Formula  Symmetry  Functional  Bulk elastic modulus [GPa]
C₁₂H₁₁NO₃  P1̄, No. 2  r2SCAN+rVV10  12